Formula  System  Functional  Remark  Length of the O–Ga bond [angstrom]  Substrate–adsorbate bond distance d(O–Mo) [angstrom]
amorphous InGaZnO4 with 6.9 OH per nm²  surface O atom (bonded to Ga, and to Mo of the adsorbate; 1.3 Å below the adsorbate-free surface's top heavy atom; one of 2 alike) beside the adsorbed product of the step O-H* + O-MoF5* → (O)2MoF4* + HF (earlier: MoF6 binds at O-H and loses F as HF), coverage 0.86 per nm²  r2SCAN+rVV10  one small patch, and a learned potential made the glass; the surface is metastable, as it has a lower form; the product may have lower forms  2.08  1.74